DFT results

We ran PET-OMat-S (machine-learned potential) on intermetallic W2IrRh (space group Pmma, no. 51) (1 + 1 superlattice) and found that its E_form is -0.2 eV atom⁻¹.
When Ir2GaGe (space group P21/c) (2 + 2 superlattice) is calculated with MS-B86bl (remark: doubtful: it includes the strain energy of another functional's geometry), the E_form is -0.3 eV atom⁻¹.